First-principles data

When an In atom (bonded to 6 O; 3.31 Å from the defect) at an O vacancy holding two H (charge +2; as one H on metal and a hydroxyl; the missing O was bonded to 3 In; nearest metals In at 1.8 Å, In at 2.2 Å, In at 2.3 Å, In at 3.7 Å and In at 3.7 Å) in amorphous In-Ga oxide (In:Ga = 3:1) is calculated with HSE06 on r2SCAN geometries (remark: such values missed their lab check, which had only other elements; a learned potential made the glass), the QCC C_Q for In-115 is 170 MHz.

When a C atom (bonded to 3 H and O; one of 3 alike) of gaseous trimethoxyphosphine (P(OMe)3) (isolated molecular species) is calculated with r2SCAN+rVV10, the r(C-H) is 1.09 Å and the r(C-O) is 1.43 Å.

When TaCl$_4$* on the N-terminated ε-TaN(10$\bar{1}$1) surface is calculated with optB88-vdW//rev-vdW-DF2 (remark: the same calculation in rev-vdW-DF2 missed its lab check on binding energies), the ΔG$_{ads}$ (harmonic approximation, 200 °C, 10 Pa) is -3.69 eV, the ΔG$_{ads}$ (harmonic approximation, 300 °C, 10 Pa) is -3.39 eV and the ΔG$_{ads}$ (harmonic approximation, 400 °C, 10 Pa) is -3.10 eV.

We ran r²SCAN on Mn$_\text{Ta}$ in cubic TaC (tantalum carbide) in Fm$\bar{3}$m, #225 (remark: not checked against measurements) and found that its solution energy of Mn relative to bulk Mn and bulk Ta is 1.88 eV.

When an O atom (bonded to 3 In and 1 Zn; 3.97 Å from the defect) at an O vacancy holding one H (charge -1; as H on metal; the missing O was bonded to 3 In; nearest metals In at 1.9 Å, In at 2.0 Å, In at 2.4 Å, In at 2.7 Å and Zn at 4.0 Å) in amorphous indium zinc oxide with an atomic In:Zn ratio of 5:1 is calculated with HSE06 on r2SCAN geometries (remark: such values missed their lab check; a learned potential made the glass; the structure isn't a minimum in HSE06; it may ionize in a larger cell; metals trap two of the electrons, and in HSE06 such forms are almost never as stable as charge +1; the sign means little, as η is near 1), the ¹⁷O quadrupole coupling constant (C_Q) is -1.88 MHz.

When the gas-phase reaction Al(N(CH3)2)I2 → AlHI2 + CH3NCH2 is calculated with transition-state theory on ωB97M-V//PBE0-D3(BJ) with Lindemann falloff (remark: this method missed its lab check on main-group rates; the saddle lies below the separated products), the log10 of the rate coefficient in s⁻¹ at 300 °C with N$_2$ as bath gas at 100 Pa is -1.7.

We ran r2SCAN+rVV10 on a gain peak (mostly the umbrella of CH3 bonded to Si) in the infrared difference spectrum (after less before, reacting groups only, field normal to the surface, 20 cm-1 line width) of the step O-H* + SiMe3(NMe2) → O-SiMe3* + HNMe2 on dehydrated a-SiO$_2$ with 1.4 free OH groups per nm² and strained, exposed Si atoms (1.5 nm² supercell) (remark: such values missed their lab check in r2SCAN+rVV10; one small patch, and a learned potential made the glass; the product may have lower forms) and found that its wave number (harmonic) is 1267 cm^-1.

We ran r2SCAN+rVV10 on one Zr atom on free-standing monolayer 1H-MoS2 with a 21.8° tilt boundary of pentagons and heptagons, with S-S bonds (where it lands) and found that its q$_{Bader}$(Zr) is 1.80 e, its Hirshfeld spin moment of Zr is 0.06 Bohr magnetons, its total spin moment M$_{tot}$ is 2 Bohr magnetons, its minimum Zr–S separation is 2.37 Å and its minimum Zr–Mo separation is 3.03 Å.

We ran ωB97M-V//ωB97X-D3(BJ) on the gas-phase dissociative ionization e⁻ + HfCl2(OMe)2 → HfCl(OMe)2⁺ + Cl + 2 e⁻ (remark: not checked against measurements) and found that its thermodynamic threshold energy at 0 K is 11.86 eV.

We ran ωB97M-V//ωB97X-D3(BJ) on the gas-phase dissociation HfCp(OMe)3⁺ → Hf(OMe)3⁺ + Cp (remark: not checked against measurements) and found that its dissociation energy at 0 K is 2.08 eV.

When a W atom (in F5W; bonded to 5 F, and to O of the surface) of reacted WF6 (split into F5OW (with O from the slab, on Hf) and F (on Hf)) on clean (001)-oriented monoclinic HfO$_2$ surface (coverage = 0.95/nm2) is calculated with r2SCAN ΔSCF on r2SCAN+rVV10 geometries (remark: its lab check passed, but had no case like this; the surface is metastable, as it has a lower form; its calibration, in a metal, may not carry over; other products may be lower; less sure, as electrons probably drifted into a level that the hole pulls down; functionals disagree widely; less sure for a transition metal in a compound), the W 4f7/2 core ionization energy (relative to the vacuum level of the surface with no adsorbate, calibrated using one experimental peak) is 42.87 eV.

We ran rev-vdW-DF2 on r2SCAN+rVV10 geometries on one Mn atom on free-standing pristine graphene, at 4% biaxial tension (remark: the same calculation in r2SCAN+rVV10 missed its lab check; may not be converged) and found that its −ΔE$_{ads}$ at the most stable site, relative to the free atom is 0.46 eV and its energy at the penetration transition state, referenced to the free atom is 4.66 eV.

We ran HSE06-D3(BJ)//r2SCAN+rVV10 with a CCSD(T) cluster correction on the reaction GeH3* + H* → GeH2* + H2(g) (elimination from an adsorbed fragment; the group's H leaves with the other site's H, and its Ge atom bonds to that site) at the two atoms of one dimer (Si-GeH3 and Si-H) on Si(001)-(2×1):H surface, apart from the reacting sites (surface cell area 2.36 nm²) (remark: not checked against measurements) and found that its E$_{rxn}$ to fully separated products is 1.40 eV, its ΔE(ads. products), pre-desorption reaction energy is 1.32 eV and its energy needed to release the adsorbed product into the gas phase is 0.07 eV.

We ran ωB97X-D3(BJ) on gaseous CHFI2 (name: fluorodiiodomethane) and found that its charge on the C atom from Hirshfeld population analysis (HPA) is -0.01 e, its charge on the H atom from Hirshfeld population analysis (HPA) is 0.06 e, its charge on the F atom from Hirshfeld population analysis (HPA) is -0.09 e and its charge on each iodine atom by Hirshfeld partitioning is 0.02 e.

We ran LAK ΔSCF on r2SCAN geometries on an In atom (with a share of the trapped electrons; neighbours O at 2.03, 2.19 and 2.20 Å; nearest metal In at 2.77 Å; 1.98 Å from the defect) at an O vacancy (charge 0; the missing O was bonded to 3 In and 1 Zn; nearest metals In at 1.5 Å, In at 2.0 Å, Zn at 2.8 Å, In at 2.8 Å and In at 3.3 Å) in low-density a-InGaZnO$_4$ (ρ = 5.24 g/cm³) (remark: not checked against measurements; a learned potential made the glass) and found that its XPS chemical shift ΔE$_b$ of the In 3d level relative to its mean in the defect-free film is -0.31 eV.

We ran r2SCAN on r2SCAN+rVV10 geometries on a C atom (in CH3O3S, which has no bond to the surface; bonded to 3 H and S) of reacted MeSO3H (split into CH3O3S (with no bond to the surface) and H (on O)) on hydroxylated α-Al$_2$O$_3$(0001) slab carrying 15.3 bridging OH groups per square nanometer of surface (coverage = 0.73/nm2) (remark: other products may be lower) and found that its C Bader charge (ground state) is -0.15 e, its atoms-in-molecules (AIM) charge on C with the core vacancy present and its charge counted is -1.19 e and its adsorbate's uptake of Bader electrons in response to core ionisation (overstates the charge transfer) is 0.08.